GaAlN2 [Pmmn, No. 59] | DFT (r2SCAN) | lattice constant a 2.922 Å | lattice constant b 4.128 Å | lattice constant c 5.855 Å | density 5.865 g/cm³ | mean distance to the nearest neighbour 2.037 Å | shortest distance from Ga to its first shell of neighbours 2.064 Å
Ta2Ti3Ir [R-3m] | DFT (r2SCAN) | lattice constant a 5.293 Å | lattice constant c 12.35 Å | density 11.61 g/cm³ | mean distance to the nearest neighbour 2.711 Å | mean distance from Ta to its 16 nearest neighbours 3.088 Å
Al3BP3Sb [P3m1, No. 156], at p = 2 GPa | DFT (PBEsol) | lattice constant a 3.742 Å | lattice constant c 12.83 Å | density 3.271 g/cm³ | mean distance to the nearest neighbour 2.291 Å | shortest distance from P to its first shell of neighbours 2.222 Å | longest distance from P to its first shell of neighbours 2.364 Å
ZrSSe [P21/m] | HSE06+D3 | lattice constant a 6.202 Å | lattice constant b 3.721 Å | lattice constant c 6.432 Å | density 4.527 g/cm³ | mean distance to the nearest neighbour 2.591 Å | β of the conventional cell 90.75 °